Formula & Symmetry & System & Method & Remark & Result \\
\hline
CrPO4 & Imma & neutral vacant O site (Va_{O}), Wyckoff position 16j (0.22, 0.14, 0.56), O-rich limit & r²SCAN+U & - & formation energy 4.72 eV \\
Mg2CaN2 & P-3m1 & Al substituting for Mg (Al_{Mg}) & r²SCAN with HSE06 band edges & - & transition level above valence band (+1/0) 3.24 eV; transition level below conduction band (+1/0) 0.02 eV \\
PaSiBr & R-3m & - & r²SCAN+rVV10 & - & magnetisation 0.17 T; spin polarisation at Fermi level 30 % \\
GaAs & - & Se–Se defect pair (Se_{As}–Se_{As}) & HSE06 & - & binding energy (positive if they attract) (Fermi level at the valence band's top) -0.28 eV; binding energy (positive if they attract) (Fermi level at mid-gap) -0.28 eV; binding energy (positive if they attract) (Fermi level at the conduction band's bottom) -0.28 eV; binding energy (positive if they attract) (between neutral defects) -0.28 eV \\
Ba3ZnON2 & P4/mmm & (110) surface, ending in Ba3ZnON2 over Ba3ZnON2, from the bulk band edges & HSE06 & - & electron affinity 1.76 eV \\
MgSiP0.733As1.267 & I-42d & randomly mixed alloy & HSE06 & - & theoretical band gap 1.83 eV \\
monoclinic ZrO2 & P21/c & F on O's site next to Hf on Zr's site & PBE0 & - & transition level above valence band (+1/0) 5.50 eV \\
BaCaVO9P2(100) surface & P2_1/c & terminated by half a layer of O over half a layer of O and O, from the bulk band edges & HSE06 & - & ionization energy 8.15 eV \\
K4Mo2O6S2·3H2O(110) surface & C2/c & terminated by H over O, from the bulk band edges & HSE06 & - & electron affinity 2.16 eV \\
sulvanite NbCu3S4 & - & P substituting for S (P_{S}) & HSE06 & further charges may be stable & transition level above valence band (0/-1) 0.86 eV; transition level below conduction band (0/-1) 1.77 eV \\
anti-Ruddlesden-Popper Ba4Sb2O & I4/mmm & (001) surface, ending in Ba over Sb & r²SCAN+rVV10 & - & outer atoms move out from slab middle (Ba) -0.01 Å \\
orthorhombic Mo3Al2O12 & - & Si substituting for Al (Si_{Al}) & r²SCAN with HSE06 band edges & further charges may be stable & transition level above valence band (+1/0) 3.66 eV; transition level below conduction band (+1/0) 1.62 eV \\